Within r2SCAN+rVV10 with PBEsol's Born charges and ε∞, rutile TiO2 ((110) film strained 50% of the way to the lattice of WO2, space group Imma, the ideal rutile cell's axes a ≤ b, single domain at 0 K and fixed strain) (remark: this method missed its lab check; undoped rutile TiO2 comes out much too soft) is found to have a lowest principal static permittivity of 78.4, a middle principal static permittivity of 93.4 and a highest principal static permittivity of 145. Within HSE06 hybrid DFT, the complex formed by a C-for-O substitution and a C-for-O substitution in bixbyite In2O3 (global-minimum configuration found for each charge state) (remark: not checked against measurements) is found to have a lowest principal value of the elastic dipole (positive if it expands the crystal) (charge +2, Fermi level at the valence band top) of 5.6 eV, a middle principal value of the elastic dipole (positive if it expands the crystal) (charge +2, Fermi level at the valence band top) of 12.1 eV and a highest principal value of the elastic dipole (positive if it expands the crystal) (charge +2, Fermi level at the valence band top) of 16.7 eV.